DFT results

orthorhombic LiNiPO4 in Cmcm by r2SCAN+U → density 3.99 g cm⁻³, E_hull (compound itself excluded from the hull) -13 meV per atom
tetragonal LaPt2Al2 in P4/nmm by r2SCAN meta-GGA → density 9.93 g cm⁻³, E_hull (compound itself excluded from the hull) 13 meV per atom, atomization energy per atom 5.69 eV atom⁻¹, DOS at EF 0.73 per eV per atom